## Rb₂Sb₂Te₅ (P-1)
the Wannier-Mott model (on r2SCAN's masses and permittivity) results
remark: by the Wannier-Mott model
calculated exciton binding energy included in the optical gap: 0.03 eV

## Al₅La₃O₁₂ garnet
G0W0 with the Bethe-Salpeter equation (from r2SCAN) results
calculated exciton binding energy included in the optical gap: 0.68 eV